r2SCAN+rVV10 gives anatase TiO2 with 1 Sc for Ti and 1 F for O in 8 formula units (lowest arrangement found, stress-free, space group Cmm2) (remark: not checked against measurements) an O contribution to the valence band maximum of 0.95 and a Ti contribution to the conduction band minimum of 0.98.
PBEsol gives polar orthorhombic (Pca21) ZrO2 with Gd on 6.25% of the cation sites, Sc on 6.25% of the cation sites and compensating vacancies on 3.12% of the O sites (stress-free, one quasi-random Zr28Gd2Sc2O62 cell) (remark: not checked against measurements; a more distorted form of the stress-free polar phase is lower) a one third of the trace of the optical dielectric tensor of 5.36.
r2SCAN-D4//ωB97X-D3(BJ) gives gaseous HfEtCl2 (name: dichloro(ethyl)hafnium) (remark: not checked against measurements) a vertical ionization energy of 7.61 eV, an adiabatic IE with rearrangement upon ionization of 6.70 eV, a vertical first electron affinity of 0.83 eV, an adiabatic EA of 0.85 eV and an anion vertical detachment energy of 0.96 eV.
r²SCAN gives the Mg-S pair (Mg on Cu's site and S on Cu's site) in Cu [Fm-3m] (108-site supercell, 4.40 Å apart, on lattice sites 4.37 Å apart, sharing 2 host neighbours) a minimum S-Cu distance of 2.55 Å and a distance of the sulfur atom from its nominal lattice position of 0.02 Å.
RPBE//rev-vdW-DF2 gives the dissociation of adsorbed Hacac into adsorbed acac and H on Ru(10-11) (Hacac: acetylacetone (enol), acac: acetylacetonate) a transition-state energy relative to the adsorbed reactant of 0.76 eV and a transition-state level on the energy profile, with the gas-phase reactant as zero of 0.59 eV.
HSE06 gives Zr_i migration in beta-silicon nitride (path: the lowest for long-range travel along one line, charge +2) (remark: the supercell may bias an open shell's anisotropy; not checked against measurements) a biaxial strain sensitivity of the activation energy for migration, (001) plane, tension positive of -41 meV/%, a (∂Em/∂ε)_min over orientations, uniaxial stress along [100], tension positive of -71 meV/% and a (∂Em/∂ε)_max over orientations, uniaxial stress along [100], tension positive of 32 meV/%.
r2SCAN with semicore states predicts that an O atom (bonded to 2 In, 1 Ga and 1 Zn at 1.87 to 2.24 Å) in low-density amorphous InGaZnO4 (4.75 g/cm³) (quenched sample no. 8, free of defects) (remark: such values missed their lab check; a learned potential made the glass; the sign means little, as η is near 1) has a nuclear quadrupole coupling constant C_Q of ¹⁷O of -2.65 MHz.
r2SCAN-D4//ωB97X-D3(BJ) predicts that the gas-phase reaction WCl5 + SiH(OSiH3)3 → WHCl4 + SiCl(OSiH3)3 (second reactant: a molecular model of a hydride; surface modeled: silica) (remark: not checked against measurements; strong spin-orbit coupling is left out) has a heat of reaction ΔH at 298 K of -15.1 kJ mol⁻¹.